{"compound": "shorted AlN thin-film capacitor (wurtzite structure, (0001) orientation) with TiB₂(0001) electrodes terminated by titanium", "system": "8-cation-layer film, TiB₂ electrodes (AlB₂ structure) strained to the film's lattice, monodomain, sharp interfaces", "method": "TASK on r²SCAN+rVV10 geometries", "remark": "the same calculation in r2SCAN+rVV10 missed its lab check; includes any change in the interface's bonding", "electron barrier with polarization pointing away from the electrode minus that with it pointing toward the electrode [eV]": -2.06}
{"compound": "wurtzite Al₀.₆₇Sc₀.₃₃N(0001) film sandwiched between Ti-terminated TiN(111) electrodes under short-circuit conditions", "system": "8 cation planes thick, ordered alloy with zigzag chains of the rarer cation, rock-salt TiN strained to fit the film, abrupt single-domain model, with 1 N added for each outermost cation at its top interface, at the bottom electrode", "method": "PBEsol on r²SCAN+rVV10 geometries", "remark": "the same calculation in r2SCAN+rVV10 missed its lab check; the electrode is strained by up to 5.6%; an electrode reconstructed; includes any change in the interface's bonding", "electron barrier with polarization pointing away from the electrode minus that with it pointing toward the electrode [eV]": -0.86}
{"compound": "TiN/o-ZrO₂/TiN stack in short circuit ((001)-oriented Pca2_1 film, Ti-terminated (111) electrodes)", "system": "8-cation-layer film, NaCl-type TiN coherently strained to it, single domain, atomically abrupt interfaces, cubic fluorite as the polarization reference", "method": "r²SCAN+rVV10", "remark": "this method missed its lab check; a band edge is near the Fermi level in r2SCAN+rVV10, so carriers may spill into the film; includes any change in the interface's bonding", "electron barrier with polarization pointing away from the electrode minus that with it pointing toward the electrode [eV]": 0.62, "thick-film-scaled change in the interfacial barrier E_C − E_F on ferroelectric switching (P away from minus toward the electrode) [eV]": 0.76, "effective screening length [angstrom]": 0.062}
{"compound": "tetragonal P4mm PbTiO₃(001) ferroelectric capacitor with Pt(001) electrodes under short-circuit boundary conditions", "system": "17-cation-layer film, PbO termination, biaxial epitaxial strain of -1%, fcc-Pt strained to the film lattice, abrupt monodomain model", "method": "PBEsol on r²SCAN+rVV10 geometries", "remark": "the same calculation in r2SCAN+rVV10 missed its lab check; includes any change in the interface's bonding", "electron barrier with polarization pointing away from the electrode minus that with it pointing toward the electrode [eV]": 0.38}